Computed values

compound, symmetry, theory, real part ε1 of the complex permittivity for 633 nm light, ε″(633 nm)
Mg3In4, I4/mmm, r²SCAN, -38, 19
Zr3Sn, #63, r²SCAN, 1.7, 21
Hf2Ni3Cu4, #12, r²SCAN, -7.3, 20
BaSn4Bi2, #12, r²SCAN+rVV10, -16, 31
Ca3Ag11, #71, r²SCAN, -15, 7.4
BaAgAl2, #166, r²SCAN, 0.76, 9.9
Sr2AuSn3, #8, r²SCAN, 2.1, 20
SrNiCu3, Cmcm, r²SCAN, -7.0, 15
LaY2Se4, #63, r²SCAN+rVV10, 4.4, 1.3
LiCuAu2, #123, r²SCAN, -12, 5.7
Sr2AlO4, #139, r²SCAN, -0.14, 1.8
CuAu4Ge, #12, r²SCAN, -12, 20